r2SCAN run on Mn12Ge5 (R32), (10-14) surface finished: surface energy per unit area = 1.36 J/m²
r2SCAN+rVV10 run on Al₈SiO₁₄ (Pmc2₁, No. 26), (011) slab (remark: may be polar) finished: surface energy per unit area = 1.42 J/m²
r2SCAN run on AgZn₂InTe₄ (I4̄, No. 82), (103) slab finished: surface energy per unit area = 0.37 J/m²
r2SCAN run on Rb₃BiO₃ (P2₁3, No. 198), (111) slab (remark: may be polar) finished: surface energy per unit area = 0.37 J/m²